monoclinic gallium sesquioxide, Pt on the Ga site (Pt_{Ga}), octahedral Ga site, +1 charge state by DFT (PBEsol) → d(Pt–O) for the 4 closest O atoms 2.00 Å, stretching force constant between platinum and each of its 4 nearest oxygen atoms 13.8 eV/Å², interatomic distance r between Pt and its 5th–6th closest O atoms 2.03 Å, k_stretch(Pt–O) for the 5th–6th nearest O 11.4 eV/Å²
cubic MgO (magnesium monoxide) [Fm-3m], Pt on the Mg site (Pt_{Mg}), charge q = 0, 2S = 2 by DFT (PBEsol) → d(Pt–O) for the 6 closest O atoms 2.22 Å, stretching force constant between platinum and each of its 6 nearest oxygen atoms 5.9 eV/Å²